Compound, Space group, System, Theory, Remark, Shortest distance from Zr to the nearest Zr [Å], Shortest distance from Zr to the nearest Si [Å], Shortest distance from Zr to the nearest Ni [Å], Shortest distance from Si to the nearest Si [Å], Shortest distance from Si to the nearest Ni [Å], Shortest distance from Ni to the nearest Ni [Å]
NiSi, Pnma, "zirconium atoms randomly occupying silicon lattice sites, 3.1 per 100 lattice sites, or 6% of the Si sites", DFT (PBEsol), many defects may have changed form on relaxing, 2.96, 2.65, 2.44, 2.44, 2.19, 2.39